- Cu₃Ni₂ (P4/mmm): revTPSS (remark: doubtful) N(E) within ~0.2 eV of E_F 0.923 states/eV per atom